Computed values

Compound & Space group & System & Method & Calculated bandgap [eV] \\
\hline
CdPb4S4Se & R3m & - & HSE & 1.0 \\
ZrPt4S5Se5 & P3m1 & - & HISS & 0.6 \\
InPd2Gd & Immm & - & MVS & 0.0 \\
Cu2Ga2STe3 & C2 & +2% biaxial strain in the (001) plane & HSE & 1.3 \\
Zn2TiMg & Fm-3m & - & HSE12 & 0.0 \\
CN & Pnnm & -1% axial strain in the [010] direction & optB88-vdW & 3.9 \\
ZnNa2KH5 & Immm & - & HSE & 1.9 \\
Al2Ga2BP5 & R3m & lattice parameters set to Ga2Al2BAs5 values & r²SCAN & 0.9 \\